DFT results

MgSrAsH in P3m1 | r²SCAN | ε$_{elec}$ from r2SCAN: 6.91
ZnAgRbSb$_{4}$ in F222 | r²SCAN+rVV10 | volume: 32.3 Å3/atom
InAlSe3 in Cmc21 | r²SCAN+rVV10 | volume: 25.7 Å3/atom
Bi$_{2}$Pt$_{2}$Cs in I4/mmm | r²SCAN+rVV10 | magnetic moment per atom: 0.00 μB per atom
TaO$_{4}$Cl in C2 | r²SCAN+rVV10 | computed energy gap: 2.56 eV
KCsO in P4/nmm | G0W0@r²SCAN, before the exciton | computed G0W0 band gap without excitonic effects: 3.41 eV
TaKB$_{2}$O$_{6}$ in Pna2$_{1}$ | r²SCAN+rVV10 | volume: 12.8 Å3/atom
Ir$_{2}$La$_{2}$I in P-6m2 | r²SCAN+rVV10 | formation energy from the elements: -1.09 eV atom⁻¹
KAg6BiO8 in Pm-3 | r²SCAN | root-mean-square Fermi speed ⟨v_F²⟩^(1/2): 3.20 10⁵ m/s
ScCsTe$_{2}$ in P6$_{3}$/mmc | r²SCAN+rVV10 | volume: 35.4 Å3/atom
CdSb$_{2}$S$_{3}$Br$_{2}$ in P2$_{1}$/m | r²SCAN+D4 | formation energy from the elements: -0.57 eV atom⁻¹
TlY$_{2}$C in P6$_{3}$/mmc | r²SCAN | density ρ: 7.12 g/cc | signed distance to the hull of all other phases (positive above): 35 meV/atom | atomization energy per atom: 5.00 eV atom⁻¹ | D(E$_{F}$): 0.59 per eV per atom
TiPb$_{3}$O$_{6}$ in Cm | HSE | computed energy gap: 2.58 eV
Li2Th5As2O8 in I4/mmm | r²SCAN | computed energy gap: 1.24 eV
Li2AuGa2 in R-3m | isotropic Eliashberg theory in r²SCAN | r2SCAN-based critical temperature within the isotropic Migdal–Eliashberg formalism: 0.0 K
AlPd$_{3}$ in Cmcm, wavelength: 532, thickness: 10 | PBEsol, for the best-conducting or the mean polarisation | energy ħω_pl of the lowest plasma resonance (highest-conductivity or mean polarisation): 15.92 eV
zirconium germanate in Cmmm | r²SCAN | formation energy from the elements: -2.65 eV atom⁻¹
MgBaPBr in P3m1 | r²SCAN+rVV10 | computed energy gap: 2.15 eV
Li2GeO3 in Pna21 | r²SCAN | high-frequency dielectric constant ε$_{∞}$: 2.88 | frequency of the lowest Γ-point optical mode: 99 1/cm | highest zone-centre vibrational frequency including the LO shift: 878 1/cm | mean polar phonon frequency: 412 1/cm
AlLiSi$_{2}$S$_{6}$ in C222 | r²SCANh | computed energy gap: 4.07 eV
CrVO4-type titanium(III) phosphate | r²SCAN+rVV10 with independent particles and HSE06's gap, where absorption reaches 1 per μm (remark: by direct transitions alone, 0.17 eV above the indirect gap) | optical absorption edge taken at α = 1 μm⁻¹: 3.34 eV
AgKSe in P4/nmm | r²SCAN | effective mass of electrons: 0.20 mₑ
Pd2CuZn in I-4m2 | r²SCAN | computed energy gap: 0.00 eV
La$_{2}$PSe in R-3m | r²SCAN | line resistivity at 8 nm linewidth and 300 K (square cross-section, r2SCAN): 44.5 μΩ-cm
Pt$_{2}$YTe$_{6}$ in P-3m1 | rev-vdW-DF2 | density ρ: 8.39 g/cc | signed distance to the hull of all other phases (positive above): 33 meV/atom | D(E$_{F}$): 0.25 per eV per atom
PtK$_{3}$H$_{6}$ in P-3m1 | GGA-PBEsol | formation energy from the elements: -0.36 eV atom⁻¹
lanthanum oxyselenide in P-3m1, temperature: 300 | PET-OMat, anharmonic (SCPH), on a structure that the potential relaxed and DFT didn't | minimum static SCPH frequency in the supercell at 300 K with a machine-learning interatomic potential: 33 1/cm | lowest cell-doubling ω$_{static}$ (SCPH, 300 K, MLIP): 56 1/cm | SCPH anharmonicity score at 300 K computed with a machine-learned interatomic potential: 0.23 | vibrational free energy F$_{vib}$ at T = 300 K (SCPH, ML potential): -8.7 meV/atom | SCPH stabilisation temperature with a machine-learned force field: 0.0 K
NbPb$_{2}$S$_{2}$ in R3m | r²SCAN+rVV10, for the best-conducting or the mean polarisation | energy ħω_pl of the lowest plasma resonance (highest-conductivity or mean polarisation): 17.19 eV
InCuRb$_{2}$H$_{4}$ in Amm2 | r²SCAN | magnetic moment per atom: 0.00 μB per atom
ZnRb$_{2}$GeO$_{4}$ in Pc | r²SCAN | magnetic moment per atom: 0.00 μB per atom
ThLi$_{2}$Sb$_{2}$ in P-3m1, temperature: 600, carriers: holes, doping: 19 | AMSET in r²SCAN with spin-orbit coupling | p-type Seebeck coefficient S (10¹⁹ cm⁻³, 600 K, AMSET): 377 μV K⁻¹
SnPtSe in P2$_{1}$3 | HSE | computed energy gap: 0.77 eV